First-principles data

We ran r²SCAN+D3(BJ)-ATM on Cs3RbS2 [P-4m2] (at 0.5 GPa) and found that its theoretical E_gap is 2.33 eV.

When ZnO (-2% (10-10) biaxial strain) is calculated with mBJ, the theoretical E_gap is 2.64 eV. As measured, unstrained ZnO (P63mc) has a band gap of 3.44 eV (0 K, direct).

When Ba4SiGeO8 [Pmn2_1] (at 8 GPa) is calculated with PBE0-1/3, the theoretical E_gap is 8.15 eV.

When SnSi3 [Cm] (+1.5% biaxial strain in the (001) plane) is calculated with HSE, the theoretical E_gap is 0.82 eV.